Simulation summary

Calculations on a free-standing (101) slab of polar orthorhombic (Pca21) HfO2 with 8 cation layers (polar c axis, OH⁻ groups added to the positive face and H⁺ ions to the negative face, 2 of each per 36 Å² surface cell) with one-shot HSE06 on r2SCAN+rVV10 orbitals and geometries (remark: not checked against measurements; includes the effect of the field from its faces' net charge; the bare film is only metastable) yield a total-energy change per pair of compensating surface charges, relative to the bare film, with H2O consumed (negative if favored) of -1.881 eV. With r2SCAN on r2SCAN+rVV10 geometries, we obtain for a free-standing (011) slab of polar orthorhombic (Pca21) Hf0.5Zr0.5O2 with 8 cation layers (polarization along the c axis, alternating Hf/Zr layers, OH⁻ added to the positive side and H⁺ to the negative side, 1 of each per 37 Å² surface cell) (remark: not checked against measurements; the bare film is only metastable) a total-energy change per pair of compensating surface charges, relative to the bare film, with H2O consumed (negative if favored) of -2.823 eV.